tantalum platinum sulfide (TaPtS4) in P2/m, at 1 GPa / vdW-DF-cx / density of states within about 0.2 eV of the Fermi level: 0.539 states/eV per atom
RhNiPd4 intermetallic in Amm2 / PET-OMat-S (machine-learned potential) / bulk modulus: 171 GPa
lutetium iron germanide (LuFeGe2) in Cmcm, on the lattice of YFeGe2 / HSE06 / computed band gap: 0.0 eV
Ni8Ga intermetallic in I4/mmm / PET-OMat-S (machine-learned potential) / shear modulus (Hill average): 80.57 GPa / Young's modulus (Hill average): 212.4 GPa / elastic constant C11: 329.5 GPa / elastic constant C12: 93.15 GPa / elastic constant C13: 162.4 GPa / elastic constant C33: 258.5 GPa
Mg4GaSn5 intermetallic in P4/mmm / SevenNet-0 (machine-learned potential) / volume: 24 Å³/atom
potassium zirconium tantalum oxide (K2ZrTaO6) in Fm-3m, +2.25% biaxial strain in the (001) plane / SevenNet-l3i5 (machine-learned potential) / volume: 15 Å³/atom
BiGeTe2Zr2 in P-4m2 / M06-SX / computed band gap: 0.0 eV
ScRhPtSn intermetallic in I-4m2, +3% biaxial strain in the (110) plane / r2SCAN / density of states within about 0.2 eV of the Fermi level: 0.420 states/eV per atom / mean Fermi velocity: 2.883 10⁵ m/s / energy relative to the unstrained cell: 30.65 meV/atom / mean in-plane stress, positive in tension: 9.353 GPa
cesium hafnium chloride (CsHfCl3) in P6_3/mmc / PBEsol / lowest optical phonon at the zone centre (negative if imaginary): 32.55 cm⁻¹
Ruddlesden–Popper Cd2F7K3 in I4/mmm / PBEsol / computed smallest direct gap: 4.386 eV
K2LaNb5O15 in P4/mbm, -3.6% biaxial strain in the (001) plane, other dimensions held / HSE06 / mean electron effective mass: 0.72 m_e
Ag12In3Sn in Im-3m / r2SCAN / density: 9.866 g/cm³ / mean distance to the nearest neighbour: 2.961 Å / lattice constant a: 8.395 Å / mean distance from the Sn site to its 12 nearest neighbours: 2.976 Å